According to HSE06 on r²SCAN geometries, a Ga atom (bonded to 4 O at 1.83 to 1.88 Å) (the higher in coupling of 2 such) in a-InGaZnO4 (cooling rate 3 K/ps) (defect-free, melt-quenched sample 7) (remark: such values missed their lab check; a learned potential made the glass) has a ⁷¹Ga quadrupolar coupling constant C_Q of 19.0 MHz.